{"formula": "hydroxylated m-ZrO2(-111) surface (4.5 bridging OH/nm²)", "case": "reaction [C6H5N]H* + Ru(EtCp)2 → [C6H5N]Ru(EtCp)* + EtCpH (Ru(EtCp)2 = bis(ethylcyclopentadienyl)ruthenium) at a full inhibitor layer of aniline (bound by aniline + OH* → C6H6N* + H2O; 2.3 per nm²), less one molecule per cell,, surface cell area 1.33 nm², p = 10 Pa", "xc": "transition-state theory on ωB97M-V//r2SCAN+rVV10", "remark": "not checked against measurements; with estimated vibrations", "log10[k(250 °C)/s⁻¹] for the adsorbed precursor state reacting": -20.3}
{"formula": "the gas-phase reaction Al(N(CH3)2)2(dmap) → Al(N(CH3)2)2 + dmap", "case": "dmap: 1-dimethylamino-2-propoxide", "xc": "ωB97M(2)//PBE0-D3(BJ)", "remark": "not checked against measurements", "enthalpy of reaction at 298 K [kJ mol⁻¹]": 571.2}
{"formula": "FeSi-type rhenium monosilicide", "case": "cell and coordinates from the r²SCAN meta-GGA", "xc": "r2SCAN + SOC + Boltzmann transport with a constant mean free path", "remark": "not checked against measurements", "transverse ordinary magnetoresistance Δρ/ρ0 (three-axis mean, B × mean free path = 100 T·nm) [%]": 0.91, "transverse ordinary magnetoresistance Δρ/ρ0 (three-axis mean, B × mean free path = 1000 T·nm) [%]": 32, "orbital contribution to the longitudinal magnetoresistance at Bλ = 100 T nm, averaged over x, y and z [%]": 0.33, "orbital contribution to the longitudinal magnetoresistance at Bλ = 1000 T nm, averaged over x, y and z [%]": 8.8}
{"formula": "amorphous In-Ga-Zn oxide (In:Ga:Zn = 4:2:3)", "case": "O atom (bonded to 2 In, 1 Ga and 1 Zn; 3.90 Å from the defect) at an O vacancy holding two H (charge 0; as two H on metals; the missing O was bonded to 3 In; nearest metals In at 1.9 Å, In at 2.2 Å, In at 2.3 Å, Zn at 2.9 Å and Zn at 3.2 Å)", "xc": "r2SCAN meta-GGA", "remark": "not checked against measurements; a learned potential made the glass; with the core hole its sign may differ", "initial-state O 1s core-level shift (CLS) from the mean O binding energy in the defect-free film [eV]": 0.17, "change in the atom's initial-state O 1s binding energy on introducing the defect [eV]": -0.04}
{"formula": "amorphous gallium zinc oxide with an atomic Ga:Zn ratio of 1:1", "case": "Ga atom (bonded to 4 O; 3.60 Å from the defect) at an O vacancy holding two H (charge +2; as one H on metal and a hydroxyl; the missing O was bonded to 2 Ga and 1 Zn; nearest metals Ga at 1.7 Å, Ga at 2.1 Å, Zn at 2.2 Å, Zn at 3.3 Å and Zn at 3.5 Å)", "xc": "r2SCAN meta-GGA", "remark": "such values missed their lab check; a learned potential made the glass", "⁷¹Ga quadrupolar coupling constant C_Q [MHz]": 12.5, "EFG asymmetry parameter η": 0.69}
{"formula": "reaction Ti(CH3NCH2)* → Ti* + CH3NCH2* on Si-terminated TiSi(210) (axes b < c < a)", "xc": "r2SCAN+rVV10//rev-vdW-DF2", "remark": "this method puts whole depositions too far uphill", "ΔEr (each adsorbed species calculated separately) [eV]": 0.71}
{"formula": "underdense amorphous InGaZnO4 of density 5.24 g/cm³", "case": "O atom (bonded to 1 In and 2 Ga; to 1 In, 1 Ga and 1 Zn without the defect; 2.55 Å from the defect) at an O vacancy holding one H (charge -1; as H on metal; the missing O was bonded to 1 In, 1 Ga and 1 Zn; nearest metals Zn at 1.5 Å, Ga at 1.9 Å, In at 2.2 Å, Zn at 2.7 Å and In at 3.1 Å)", "xc": "r2SCAN meta-GGA", "remark": "such values missed their lab check; a learned potential made the glass; metals trap two of the electrons, and in HSE06 such forms are almost never as stable as charge +1", "C_Q(¹⁷O) [MHz]": 5.30, "EFG asymmetry parameter η": 0.28}
{"formula": "layer-ordered wurtzite AlN with In on 8.33% of cation sites, all in every second (0001) cation layer", "case": "fully relaxed Al44In4N48 supercell", "xc": "r2SCAN+rVV10", "mean Bader charge on Al atoms [e]": 2.50, "mean Bader charge on In atoms [e]": 1.56, "mean Bader charge on N atoms [e]": -2.42}
{"formula": "Al(C2H5)F2 adsorbate on the Al/Ni-terminated NiAl(110) facet", "xc": "rev-vdW-DF2", "ΔZPE of adsorption [eV]": 0.01, "q_Bader(ads) [e]": -0.36, "adsorption-induced work function shift Δφ for a surface area of 0.94 nm² per adsorbate [eV]": -0.15, "harmonic ν_max of the adsorbate [1/cm]": 2982}
{"formula": "half-Heusler MgPdSb", "sg": "F-43m", "case": "(110) top surface, current along [1-10], single crystal with fully diffuse surfaces", "xc": "r2SCAN + a Boltzmann size-effect model", "remark": "not checked against measurements; its bulk resistivity comes from a calculation that missed its lab check", "resistivity at 295 K for a film thickness of 5 nm [μΩ-cm]": 18.7, "resistivity at 295 K for a film thickness of 10 nm [μΩ-cm]": 14.8, "resistivity at 295 K for a film thickness of 20 nm [μΩ-cm]": 12.6}
{"formula": "α-cristobalite SiO2(101) surface with 4.9 single silanol groups per nm²", "case": "C atom (in C2H7O3Si; bonded to 3 H and O; one of 2 alike) of the adsorbed product of the step O-Si(nPr)(OMe)2* + H2O → O-Si(OH)(OMe)2* + C3H8 (earlier: Si(nPr)(OMe)3 binds at O-H and loses OMe as MeOH), areal coverage of 0.61 per square nanometer", "xc": "HSE06 ΔSCF on r2SCAN+rVV10 geometries", "remark": "its lab check passed, but had no case like this; the product may have lower forms", "carbon 1s ionisation energy referred to the adsorbate-free surface's vacuum level after calibration against a single measured line [eV]": 292.15}
{"formula": "tetragonal (P4mm) PbTiO3(001) sandwiched between short-circuited Pt(001) electrodes", "case": "17 cation planes thick, ending in PbO, fcc Pt strained to fit the film, single domain, with Ba in place of all the outermost cations at its top interface, polarized toward the top interface", "xc": "PBEsol on r2SCAN+rVV10 geometries", "remark": "not checked against measurements; carriers spilled into the film in r2SCAN+rVV10, so barriers and fields reflect a pinned band edge, not the interface", "out-of-plane E-field in the film (negative if depolarizing) [MV/cm]": -3.4}
{"formula": "pair of neutral S and Hf atoms in vacuum", "case": "state: lowest found, energy reference: free atoms", "xc": "scalar-relativistic PBE0", "remark": "not checked against measurements; lacks spin-orbit coupling, which matters here", "interatomic potential energy U(r) at r = 0.9 Å [eV]": 196.4, "interatomic potential energy U(r) at r = 1 Å [eV]": 123.3, "interatomic potential energy U(r) at r = 1.1 Å [eV]": 77.92, "interatomic potential energy U(r) at r = 1.2 Å [eV]": 50.16, "interatomic potential energy U(r) at r = 1.3 Å [eV]": 31.92, "interatomic potential energy U(r) at r = 1.4 Å [eV]": 18.75}
{"formula": "amorphous Al2O3 with 7.2 OH/nm²", "case": "reaction [C6H6N]* + WF6 → F* + [C6H6N]WF5 at a full inhibitor layer of aniline (bound by aniline + OH* → C6H6N* + H2O; 4.5 per nm²), surface cell area 1.11 nm², p = 10 Pa", "xc": "transition-state theory on r2SCAN+rVV10", "remark": "not checked against measurements; from a constrained structure, not a true saddle; one patch of a glass that a learned potential made; the slab has a lower form; the top may be a constrained point on the way into the layer; with estimated vibrations", "Ea(from adsorbed state, 400 °C) in the Arrhenius rate law [eV]": 1.46, "log10 of the forward prefactor in s⁻¹ at 400 °C, with the adsorbed state as the initial state": 11.0, "log10[k(400 °C)/s⁻¹] for the adsorbed precursor state reacting": 0.1, "log10 of the probability of reaction per gas-surface collision at 400 °C": -14.2}
{"formula": "H atom transfer from adsorbed CH3O to the Al-terminated θ-CuAl2(001) surface, leaving HCHO*", "xc": "rev-vdW-DF2", "remark": "this method missed its lab check", "energy barrier for the surface reaction from the adsorbed initial state [eV]": 1.56}
{"formula": "gaseous FeCl(CO)4⁻", "case": "anion of: tetracarbonylchloroiron", "xc": "ωB97M-V//ωB97X-D3(BJ)", "lowest-energy spin multiplicity": 1}
{"formula": "interstitial H near the interface of Si3N4 on the polar faces of Al0.25Ga0.75N", "case": "1.4 Å into the amorphous Si3N4 from interface 1, the metal face, (0001), of Al0.25Ga0.75N against Si3N4, bonded to 1 N at charge +1, bonded to 1 Si at charge -1", "xc": "HSE06 hybrid DFT", "remark": "one site in one model; the defect moves or rebonds away from this site; the H stays a proton, with its electrons on the stack's own atoms; this method missed its lab check", "effective correlation energy U_eff at charge state 0 [eV]": -1.73}
{"formula": "B2 rhodium aluminide", "sg": "No. 221", "case": "cell and coordinates from the r²SCAN meta-GGA", "xc": "GGA-PBEsol", "ballistic-limit conductance per cross-sectional area, current crossing the (001) plane [×10¹⁵ S/m²]": 0.480, "ballistic-limit conductance per cross-sectional area, current crossing the (110) plane [×10¹⁵ S/m²]": 0.422, "ballistic-limit conductance per cross-sectional area, current crossing the (111) plane [×10¹⁵ S/m²]": 0.429}
{"formula": "amorphous indium zinc oxide with an atomic In:Zn ratio of 1:2", "case": "O atom (bonded to 2 In and 2 Zn; to 1 In and 3 Zn without the defect; 2.27 Å from the defect) at an O vacancy (charge +2; the missing O was bonded to 4 In; nearest metals In at 2.1 Å, In at 2.2 Å, In at 2.4 Å, In at 2.8 Å and Zn at 3.0 Å)", "xc": "LAK on r2SCAN geometries", "remark": "such values missed their lab check; a learned potential made the glass; includes a lasting rearrangement of the glass", "C_Q(¹⁷O) [MHz]": 2.77}
{"formula": "monoclinic tungstic oxide (WO3)", "sg": "No. 14", "case": "Si interstitial defect, dopant-favourable growth limit, μ_Si − μ_Si(elemental) = -4.45 eV", "xc": "r2SCAN with HSE06 band edges", "remark": "a lower state may be missing; not checked against measurements", "formation energy (charge +4, Fermi level at VBM) [eV]": -8.37, "defect formation enthalpy with the Fermi energy at midgap [eV]": -2.16}
{"formula": "bare (100)-oriented TiN relative to amorphous Si3N4 with surface group densities of 4.3 nm⁻² for NH2 and 4.3 nm⁻² for NH", "case": "initial uptake of tricarbonyl(trimethylenemethane)ruthenium after the inhibitor 3-hexyne (100 Pa; a full layer wherever it stays), precursor pressure of 10 Pa", "xc": "transition-state theory on r2SCAN+rVV10 (no better than guessing on published processes)", "remark": "this method missed its lab check on sticking probabilities; first steps on ideal surfaces, not a film's selectivity; one patch of a glass that a learned potential made; the limits are for a further step that takes 1 s or no time; the slab has a lower form; this approach missed its lab check on selectivity; uptake on TiN(100) is rough", "lower bound of log10 of the TiN(100)-to-Si3N4 uptake-rate ratio at 150 °C": -14.4, "lower bound of log10 of the TiN(100)-to-Si3N4 uptake-rate ratio at 250 °C": -14.1, "lower bound of log10 of the TiN(100)-to-Si3N4 uptake-rate ratio at 350 °C": -14.0, "upper limit of the common logarithm of the ratio of the uptake rate on the (100) surface of TiN to that on Si3N4 at 150 °C": -5.5, "upper limit of the common logarithm of the ratio of the uptake rate on the (100) surface of TiN to that on Si3N4 at 250 °C": -3.0, "upper limit of the common logarithm of the ratio of the uptake rate on the (100) surface of TiN to that on Si3N4 at 350 °C": -2.9}
{"formula": "a free-standing (001) film of 6 cation layers cut from polar orthorhombic (Pca21) HfO2", "case": "polar axis c, 1×2 cell, with 2 × (OH⁻ added on the positive face and H⁺ added on the negative face), doped with 2 Dy for Hf and 1 O vacancy per 52 Å² cell, dopants in the middle layers", "xc": "one-shot HSE06 on r2SCAN+rVV10 orbitals and geometries", "remark": "not checked against measurements; the doped film is only metastable; sensitive to the arrangement of H; the k-mesh can miss a band edge; 4f levels left out", "ionization energy at the positive polar face [eV]": 7.41, "ionization energy of the negative polar surface [eV]": 7.81, "depth of the conduction band minimum below the vacuum level of the positive polar face [eV]": 1.99, "electron affinity χ of the negatively poled surface [eV]": 2.38, "computed Eg (counting any surface states) [eV]": 5.43}
{"formula": "unsupported 6-cation-layer HfO2 (001) slab cleaved from the tetragonal P42/nmc phase", "case": "Miller indices referred to a 3.6 × 3.6 × 5.2 Å cell, 2 HCl adsorbed per 25 Å² surface cell on each side", "xc": "r2SCAN+rVV10", "remark": "the same calculation in HSE06 missed its lab check; sensitive to the arrangement of H; the k-mesh can miss a band edge", "ionization energy (IE) from the bulk VBM to the mean vacuum level of the two faces [eV]": 9.20}
{"formula": "cubic purple gold (AuAl2)", "sg": "No. 225", "case": "V_Al–O complex", "xc": "RPBE on rescaled r2SCAN geometries", "remark": "not checked against measurements", "log10 of the vacancy concentration per host atom required to trap 50% of the O at 100 °C": -12.2, "log10 of the vacancy concentration per host atom required to trap 50% of the O at 400 °C": -6.8, "log10 of the vacancy concentration per host atom required to trap 50% of the O at 800 °C": -4.3}
{"formula": "cubic elemental iron (Fe)", "sg": "No. 229", "case": "90° (pure edge) dislocation with a ⟨100⟩-type Burgers vector, Burgers vector b = ⟨100⟩, line direction ξ = ⟨011⟩, glide on (011), dipole supercell, d_core–core = 19 Å", "xc": "RPBE", "remark": "not checked against measurements", "lowest Voronoi volume change per atom with respect to the bulk, dislocation core [%]": -8.8, "maximum change in atomic Voronoi volume relative to bulk at the dislocation core [%]": 28.9}
{"formula": "hexagonal SiC (4H, P6₃mc) with 3.0×10²¹ In atoms/cm³ occupying 6.25% of the C positions", "case": "charge-neutral periodic doping, hexagonal site bonded to 4 silicon atoms, cell fixed to the undoped r2SCAN lattice, dopant site symmetry 3m, no spin-orbit interaction", "xc": "HSE06 on r2SCAN geometries", "remark": "not checked against measurements; another form is close in energy, and other methods may prefer it", "dopant-induced VB edge shift (host-core reference) [eV]": -0.317, "band-unfolding weight of the VBM state [%]": 71, "In-projected weight of the valence-band edge [%]": 0.3, "exchange splitting of the valence band maximum (minority minus majority spin) [eV]": 0.009}
{"formula": "tetragonal barium titanium oxide", "case": "C on the Ti site", "xc": "r2SCAN meta-GGA", "remark": "the perfect host is probably unstable at 0 K; this charge state isn't settled", "carbon Bader net charge at a total defect charge of +3 [e]": 2.27, "carbon Bader net charge at a total defect charge of 0 [e]": 2.29}
{"formula": "diamond cubic elemental silicon", "case": "La substitutional, using elemental reference phases for the atomic chemical potentials", "xc": "HSE06 hybrid DFT", "remark": "a hybrid suits this metal reservoir poorly; not checked against measurements", "formation energy (charge -1, Fermi level at VBM) [eV]": 3.36}
{"formula": "an isolated pair of neutral F and Si atoms", "case": "lowest electronic state found, the interaction energy over the bare nuclei's repulsion", "xc": "scalar-relativistic r2SCAN", "remark": "not checked against measurements", "ratio of the interatomic potential to the unscreened nuclear Coulomb repulsion at 0.1 Å": 0.523, "ratio of the interatomic potential to the unscreened nuclear Coulomb repulsion at 0.125 Å": 0.459, "ratio of the interatomic potential to the unscreened nuclear Coulomb repulsion at 0.15 Å": 0.407, "ratio of the interatomic potential to the unscreened nuclear Coulomb repulsion at 0.2 Å": 0.327, "ratio of the interatomic potential to the unscreened nuclear Coulomb repulsion at 0.25 Å": 0.261, "ratio of the interatomic potential to the unscreened nuclear Coulomb repulsion at 0.3 Å": 0.208}
{"formula": "fully OH-covered 4H-SiC(0001) with one OH on each top Si site", "case": "reaction O-H* + Hf(NMe2)4 → O-Hf(NMe2)3* + HNMe2 (with further changes of bonds; Hf(NMe2)4 = tetrakis(dimethylamido)hafnium), 0.98 nm² supercell", "xc": "r2SCAN+rVV10", "remark": "not checked against measurements; includes a surface proton's move; on the hexagonally stacked one of this polytype's two terraces", "reaction energy between isolated reactants and isolated products, surface annealed [eV]": -3.14}
{"formula": "amorphous phase of In-Ga-Zn-O with 1:4:1 cation stoichiometry", "case": "In atom (neighbours O at 2.03, 2.12, 2.24 and 2.25 Å; nearest metal Ga at 3.11 Å; 1.9 Å from the defect) at an O vacancy (charge +1; the missing O was bonded to 1 In and 1 Ga; nearest metals Ga at 1.9 Å, In at 1.9 Å, Ga at 2.7 Å, Zn at 3.0 Å and Ga at 3.6 Å)", "xc": "HSE06 on r2SCAN geometries", "remark": "not checked against measurements; a learned potential made the glass; this method's Ga and In couplings were 30 to 70% too small in two measured radicals; the isotropic part lacks core polarization; this form is never the stable one in HSE06", "isotropic hyperfine parameter a for In-115 [MHz]": 1822, "A_min(¹¹⁵In) (hyperfine principal value of smallest magnitude) [MHz]": 1758, "principal ¹¹⁵In hyperfine coupling constant of intermediate magnitude [MHz]": 1759, "principal ¹¹⁵In hyperfine coupling constant of greatest magnitude [MHz]": 1950}
{"formula": "atomic H adsorbed on Mo(110) precovered with 7.1 CO per nm²", "case": "1.12 nm² cell", "xc": "rev-vdW-DF2", "remark": "this method missed its lab check on clean surfaces", "reaction energy of formation from gaseous H2 [eV]": -0.54, "ΔE_ads relative to the clean surface (positive = weaker adsorption) [eV]": 0.17}